r²SCAN+rVV10 run on CsAgCdTe2 [No. 119] finished: mass per unit volume = 6.10 g/cm³, formation energy ΔE_cp relative to the most competing phases = -10 meV/atom, cohesive energy = 2.78 eV atom⁻¹